Within r2SCAN meta-GGA, La$_{4}$PdAg$_{3}$ (P4/mmm) is found to have a theoretical density of 7.585 g/cc, a nearest-neighbor distance averaged over all atoms of 3.244 Å, a lattice parameter a of 3.762 Å, a length of lattice vector c of 15.24 Å and a mean first-shell distance ⟨R⟩ for the La site of 3.402 Å.
CaMg2Zn3 (P4/mmm) was studied in HSE06 hybrid DFT, where its calculated bandgap energy equals 0.0 eV.